First-principles data

MACE-MPA-0 (machine-learned potential) gives CsIBr2 (R-3m, No. 166) an elastic constant C44 of 2.58 GPa, a Poisson's ratio ν_H in the Hill approximation of 0.348, a longitudinal acoustic velocity (polycrystalline average) of 1.989 km/s, an isotropic aggregate V_S of 0.962 km/s and a Debye temperature from elastic constants of 92.00 K.
r²SCAN predicts that the (11-20) CdHg3S2Te2 surface (R3m, No. 160) (4.4-Å-thick slab) has a calculated energy gap of 1.65 eV.
vdW-DF2 predicts that a substitutional selenium impurity at the tellurium site (4-fold site) in Tl2Te3 (C2/m, No. 12) (1 in every 18 substituted) (remark: doubtful) has an energy of substitution of 0.13 eV.
LDA predicts that the (10-11) surface of Ag2CuAl2 (R-3m) (4.9 Å film) has a calculated energy gap of 0.00 eV.
r2SCAN+SOC gives Rb3As2 (C2/c) (remark: doubtful: it includes the strain energy of another functional's geometry) a formation enthalpy of -0.50 eV/atom.
rSCAN gives a neutral titanium-on-molybdenum antisite defect in Ti3MoSi4 (Pm, No. 6) (supercell size: 32 atoms) a near-Fermi-level density of states (DOS, window half-width ≈ 0.4 eV) of 0.505 states/eV per atom.
PBEsol predicts that the (110) Co2Cu5 surface (I4/mmm, No. 139) (8.8-Å-thick slab) has a magnetic moment of 0.47 μB/atom.
rev-vdW-DF2 gives RhPdO2 delafossite a near-Fermi-level density of states (DOS, window half-width ≈ 0.2 eV) of 0.172 states/eV per atom and a mean Fermi velocity ⟨v_F⟩ of 5.122 10⁵ m/s.